Computed values

ZnNiGd [P31m, No. 157]
functional: HSEsol
density of states within about 0.4 eV of the Fermi energy: 0.529 states/eV per atom
spin polarization P close to the Fermi level: 7.38 %
largest local spin magnetic moment μ_spin: 7.163 μ_B

Bi2Ni3Te2 [C2/m, No. 12]
functional: HSE06
calculated bandgap: 0.00 eV

Ti2Hf3S4Se6, two-dimensional structure
functional: PBEsol
electron work function: 5.41 eV

Pd2Sc2Ge [C2/c, No. 15], (110) facet, 9.5 Å film
functional: AM05
electron work function: 2.51 eV

Pt4Ni5 [I4/mmm]
functional: PBEsol+DMFT
maximum long-time d-shell magnetic moment in the paramagnetic phase: 0.369 μ_B
largest unscreened (instantaneous) d-shell local moment: 1.065 μ_B
mass enhancement m*/m: 1.784

RhWTi2 [P4/mmm, No. 123], (110) facet, 4.4 Å film
functional: HSE06
electron work function: 4.15 eV

Al2Cu3Ti [P63/mmc, No. 194], (10-10) facet, 3.5 Å film
functional: PBEsol
electron work function: 4.37 eV

ReTl2Cl6 [Fm-3m, No. 225], (111) facet, 5.6 Å film
functional: PBEsol+SOC
remark: not the ground state
CBM depth below vacuum: 4.90 eV

MgMnBi2S4Br2 [C2/m], (100) surface, 12.5 Å film
functional: HSE06
remark: not the ground state
surface energy per unit area: 0.33 J m⁻²

Zn2La3 [I4/mmm, No. 139], (101) facet, 11.0 Å film
functional: HSE06
electron work function: 3.07 eV

AlRu4Ta3 [R-3m, No. 166], (11-20) facet, 10.9 Å film
functional: TM
remark: doubtful: it includes the strain energy of another functional's geometry
surface energy per unit area: 2.71 J m⁻²

Ni3PtFe3Mn [P4mm, No. 99], (110) facet, 7.3 Å film
functional: WC
remark: doubtful: it includes the strain energy of another functional's geometry
surface energy per unit area: 2.59 J m⁻²

Ni2PtMo [Pnma, No. 62], Al_Pt, 1 in 8
functional: PBEsol
density of states within about 0.4 eV of the Fermi energy: 0.799 states/eV per atom

Sn2Cd2MgSe5 [Cm, No. 8], neutral Va_Sn (site 2 of 2), 30-atom cell, from the pure elements
functional: PBEsol
remark: doubtful: it relaxed to a cell whose proportions differ from the given one's by over 8%
ΔEf: 0.72 eV

Cs3SbTe3 [R3m, No. 160]
functional: HSE06
directional harmonic mean hole mass ⟨1/mh*⟩⁻¹: 1.220 m0

Nb2Ti2CN3 [P4mm, No. 99]
functional: PET-OMat-S (machine-learned potential)
remark: without LO-TO splitting
ω_max(Γ): 589 cm-1

L12 Pd3Ti [Pm-3m, No. 221], Ag_Pd, 1 in 24
functional: OFR2
remark: doubtful: it includes the strain energy of another functional's geometry
substitutional energy: 1.35 eV

K3BAs2 [C2/c, No. 15], (110) facet, 19.0 Å film
functional: HLE16
CBM depth below vacuum: 1.52 eV

TaInBaO5 [C2/c, No. 15], neutral In_Ta, 32-atom cell
functional: HSE06
calculated max. energy gap near EF: 2.161 eV
calculated highest occupied to lowest unoccupied eigenvalue gap: 1.652 eV
total spin magnetic moment of the cell: 2 μ_B
largest local spin magnetic moment μ_spin: 0.730 μ_B

AuAg3S2 [Ibam, No. 72]
functional: r2SCAN
remark: doubtful: it relaxed to a cell whose proportions differ from the given one's by over 8%
electron effective mass: 0.26 m0

Cr2TiS6 [C2/m, No. 12]
functional: rVV10
density of states within about 0.4 eV of the Fermi energy: 0.532 states/eV per atom
spin polarization P close to the Fermi level: 68.87 %
largest local spin magnetic moment μ_spin: 2.265 μ_B

Sc3AgZn8 [P3m1]
functional: r2SCAN
density of states within about 0.4 eV of the Fermi energy: 0.530 states/eV per atom

Ga5ZnLa6 [Immm, No. 71]
functional: HSE06
calculated bandgap: 0.00 eV

Ru4GeSi3 [P4/mmm, No. 123]
functional: r2SCAN
length of lattice vector a: 2.935 angstrom
lattice constant c: 11.77 angstrom